Simulation summary

compound & case & method & remark & result \\
\hline
oxygen transfer from adsorbed MoO$_2$I$_2$ to the Si-terminated (10-11) surface of hexagonal MoSi$_2$ to form adsorbed MoOI$_2$ & - & r2SCAN+rVV10//rev-vdW-DF2 & the same calculation in rev-vdW-DF2 missed its lab check; it probably has a faster way to split & E$_{TS}$ − E$_{IS}$, with the adsorbed reactant as initial state 0.78 eV; transition-state energy relative to the gas-phase reactant -3.29 eV \\
WCl$_6$/hydroxylated m-ZrO$_2$(-111), bridging OH density 4.5 nm⁻² & molecularly adsorbed at 0.75 per nm² & r2SCAN+rVV10 & at best metastable, as a reacted form is lower in r2SCAN+rVV10; a bond of the surface opens & slab deformation energy 4.73 eV; adsorbate preparation energy 4.33 eV; interaction energy of the strained adsorbate and surface in the distortion/interaction analysis -10.61 eV; ΔE$_c$,nl on adsorption (nonlocal dispersion term) -0.64 eV \\